When TaVSn [Imma] is calculated with DFT (PBEsol), the V/N is 17.1 A^3/atom. We ran PET-OMAD-S (machine-learned potential) on RbPbIrH6 [P3m1] and found that its V/N is 14.6 A^3/atom.